Simulation summary

## Sr2Si (Pnma), (110) surface, 8.6 Å film
PBEsol results
mean distance to the closest neighbouring atom: 3.077 angstrom
film thickness measured between the outermost atomic centers: 7.334 angstrom
shortest interatomic distance: 3.011 angstrom